Simulation summary

## rhombohedral As4BGa2In in R3m, (0001) biaxial strain, ε = -2.4%
HSE06 hybrid DFT results
energy relative to the unstrained cell: 12.92 meV/atom
mean in-plane stress, positive in tension: -4.100 GPa

## trigonal CsK2O8P2Sc in P-3m1, [11-20] axis strained uniaxially by +2.4%
GGA-PBEsol results
energy relative to the unstrained cell: 3.306 meV/atom
uniaxial stress, positive in tension: 3.036 GPa

## monoclinic Ba2Nb2O7 in C2/m, uniaxial [010] strain of +3%, laterally clamped
MACE-MPA-0 (machine-learned potential) results
energy relative to the unstrained cell: 4.252 meV/atom
uniaxial stress, positive in tension: 2.111 GPa

## Cd2Zn3Te5 in I-4m2, +1.2% shear strain between [100] and [001]
AM05 results
energy relative to the unstrained cell: 0.390 meV/atom
shear stress: 0.307 GPa